Simulation summary

We ran r2SCAN on Ti3N (Cmmm) and found that its room-temperature resistivity is 31.4 μΩ cm.
When Cu4Ta3NbO12 (#5) is calculated with r2SCAN+D3(BJ), the mixing enthalpy with respect to C2/m CuNbO3 and C2/m CuTaO3 is 1.482 meV atom⁻¹.